polar orthorhombic hafnium(IV) oxide (Pca21), pair made of a strontium substitutional on hafnium and a nitrogen substitutional on oxygen, charge 0, spin 1/2, on the O site with 3 Hf at a mean 2.10 Å, about C1 symmetry, nucleus: Hf with 7 O at 1.99 to 2.66 Å and 1 N at 2.17 Å, 2.17 Å from the atom with the most spin by DD-PBE0 on HSE06 geometries (remark: the electron may be partly the host's own; the isotropic part lacks core polarization) => isotropic ¹⁷⁷Hf hyperfine coupling a -15.3 MHz, axial ¹⁷⁷Hf hyperfine coupling b (A∥ = a + 2b) 0.94 MHz